{"formula": "tetragonal TlAg2Zn2(AsO4)3", "sg": "I4_1/acd, No. 142", "case": "(001)-oriented surface", "xc": "r2SCAN meta-GGA", "E_surf [J/m²]": 0.74}
{"formula": "Cs2TlBiO3", "sg": "P213", "case": "(221) surface", "xc": "r2SCAN meta-GGA", "E_surf [J/m²]": 0.27}
{"formula": "orthorhombic HfIrZn", "sg": "Cmcm, No. 63", "case": "(010)-oriented surface", "xc": "r2SCAN meta-GGA", "E_surf [J/m²]": 1.81}
{"formula": "cubic Rh2ZnIn", "sg": "Fm-3m, No. 225", "case": "(331)-oriented surface", "xc": "r2SCAN+rVV10", "E_surf [J/m²]": 2.18}